Computed values

According to DFT-HSE06, vacancy-compensated In-doped Pca2₁ Hf0.5Zr0.5O2, In on 18.8% of cation sites and vacancies on 4.69% of O sites (at zero stress, single quasirandom Hf13Zr13In6O61 supercell without domain walls, tensor axes: 1 long axis, 3 along P (P = 0 in fluorite)) (remark: not checked against measurements; the polar phase is strongly distorted; a more distorted form of the stress-free polar phase is lower) has a piezoelectric stress coefficient e33 of -0.51 C m⁻², a piezoelectric stress coefficient e31 of -0.67 C m⁻², a piezoelectric stress coefficient e32 of -0.94 C m⁻², a piezoelectric stress coefficient e15 of -0.06 C m⁻² and a piezoelectric stress coefficient e24 of 0.36 C m⁻².
According to DFT-PBEsol, polar orthorhombic (Pca21) HfO2 ((001) film at -3% biaxial strain, single domain, axis 1 the long one and 3 along the polarization as counted from fluorite) (remark: not checked against measurements) has a piezoelectric stress coefficient e33 of -0.43 C m⁻², a piezoelectric stress coefficient e31 of -0.69 C m⁻², a piezoelectric stress coefficient e32 of -1.54 C m⁻², a piezoelectric stress coefficient e15 of 0.04 C m⁻² and a piezoelectric stress coefficient e24 of 0.89 C m⁻².
At the DFT-PBEsol level, vacancy-compensated Sr-doped Pca2₁ HfO2, Sr on 6.25% of cation sites and vacancies on 3.12% of O sites ((001)-oriented film, ε = 0% (biaxial), one Hf30Sr2O62 special quasirandom structure, monodomain, x1 along the long cell axis, x3 along P referenced to fluorite) (remark: not checked against measurements) shows a piezoelectric stress coefficient e33 of -1.30 C m⁻², a piezoelectric stress coefficient e31 of -1.30 C m⁻², a piezoelectric stress coefficient e32 of -1.57 C m⁻², a piezoelectric stress coefficient e15 of -0.28 C m⁻² and a piezoelectric stress coefficient e24 of 0.50 C m⁻².
At the r2SCAN+rVV10 level, wurtzite AlN with B on 12.5% of the cation sites and La on 12.5% of the cation sites (stress-free, one quasi-random Al36B6La6N48 cell, single domain) (remark: not checked against measurements) shows a piezoelectric stress coefficient e33 of 1.65 C m⁻², a piezoelectric stress coefficient e31 of -0.13 C m⁻², a piezoelectric stress coefficient e15 of -0.71 C m⁻² and an effective piezoelectric stress coefficient e31,f of a clamped film of -0.76 C m⁻².